Simulation summary

Ba2LaTaO6 (space group R-3), Hf substituting for Ba, 1 in 8 by DFT-r2SCAN → lattice parameter a 6.140 Å, c-axis length 14.54 Å, average nearest-neighbor distance at the 3-coordinate dopant site 2.183 Å, relative variation of the volume per atom -2.275 %